non-crystalline In–Ga–Zn oxide with [In]:[Ga]:[Zn] = 2:1:3, Zn atom (bonded to 5 O; 2.73 Å from the defect) at interstitial H (charge -1; as H on metal; nearest metals In at 1.7 Å, Ga at 2.6 Å, Zn at 2.7 Å, Ga at 2.8 Å and Zn at 3.1 Å) / r2SCAN (remark: not checked against measurements; a learned potential made the glass; usually not the lowest form at this charge; includes a lasting rearrangement of the glass; without the cell's charged background, about 0.2 eV higher per unit of positive charge; with the core hole its sign may differ) / initial-state Zn 1s binding energy relative to the average for zinc in the defect-free film -0.57 eV / Zn 1s binding energy shift in the initial-state approximation, relative to the same atom without the defect 0.26 eV
InGaZnO4 in a low-density amorphous state at 4.75 g/cm³, Zn atom (bonded to 4 O; 2.89 Å from the defect) at interstitial H (charge -1; as a hydroxyl; nearest metals Ga at 2.5 Å, Zn at 2.5 Å, Ga at 2.9 Å, Zn at 2.9 Å and Zn at 3.2 Å) / r2SCAN (remark: not checked against measurements; a learned potential made the glass; metals trap two of the electrons, and in HSE06 such forms are almost never as stable as charge +1; includes a lasting rearrangement of the glass; without the cell's charged background, about 0.2 eV higher per unit of positive charge; with the core hole its sign may differ) / initial-state Zn 1s binding energy relative to the average for zinc in the defect-free film -0.58 eV / Zn 1s binding energy shift in the initial-state approximation, relative to the same atom without the defect -0.08 eV
amorphous InZnO_x (In/Zn = 1/1), Zn atom (bonded to 5 O; 3.79 Å from the defect) at an O vacancy holding two H (charge +2; as one H on metal and a hydroxyl; the missing O was bonded to 3 In and 1 Zn; nearest metals Zn at 1.9 Å, In at 2.2 Å, In at 2.2 Å, In at 2.7 Å and Zn at 3.3 Å) / r2SCAN (remark: not checked against measurements; a learned potential made the glass; the structure isn't a minimum in HSE06; without the cell's charged background, about 0.2 eV higher per unit of positive charge; with the core hole its sign may differ) / initial-state Zn 1s binding energy relative to the average for zinc in the defect-free film 0.19 eV / Zn 1s binding energy shift in the initial-state approximation, relative to the same atom without the defect 0.36 eV
non-crystalline In–Ga–Zn oxide with [In]:[Ga]:[Zn] = 1:1:4, Zn atom (bonded to 4 O; 2.73 Å from the defect) at interstitial H (charge -1; as a hydroxyl; nearest metals Zn at 2.2 Å, Zn at 2.3 Å, In at 2.5 Å, Zn at 2.7 Å and Zn at 2.9 Å) / r2SCAN (remark: not checked against measurements; a learned potential made the glass; metals trap two of the electrons, and in HSE06 such forms are almost never as stable as charge +1; includes a lasting rearrangement of the glass; without the cell's charged background, about 0.2 eV higher per unit of positive charge; with the core hole its sign may differ) / initial-state Zn 1s binding energy relative to the average for zinc in the defect-free film -0.23 eV / Zn 1s binding energy shift in the initial-state approximation, relative to the same atom without the defect 0.20 eV